Within r²SCAN, AgGa(SO4)2 (space group C2/m) is found to have an electronic permittivity by r2SCAN of 2.71. CaTi3Bi4 (space group Fmmm) was studied in r²SCAN+rVV10, where its density equals 8.81 g/cm³, its energy above competing phases equals -59 meV/atom, its cohesive energy equals 3.87 eV/atom and its states at Fermi level equals 0.33 per eV per atom. Within r²SCAN+rVV10, Rb3Se2S (space group P-62m) is found to have a net moment of 0.00 μB/atom. BaAgO2 (space group P4/mmm) was studied in PBEsol, where its resistivity at 300 K of a square wire 8 nm wide equals 19.3 μΩ cm. Within HSE06, CdAuO2 (space group P-1) is found to have a volume of 14.5 Å³/atom. Within r²SCAN, Sc8InS4 (space group I4/m) is found to have a shear modulus of 43 GPa and a Young's modulus of 109 GPa. Experimentally, GaSb0.75As0.25 (alloy, F-43m) has a band gap of 0.68 eV (polycrystal, 300 K, optical). Within HSE06, ordered GaSb0.75As0.25 (space group I-42m) is found to have a calculated band gap of 0.88 eV. Within r²SCAN+rVV10, PrRhIn4 (space group Pmma) (remark: 4f moments left out) is found to have a net moment of 0.00 μB/atom.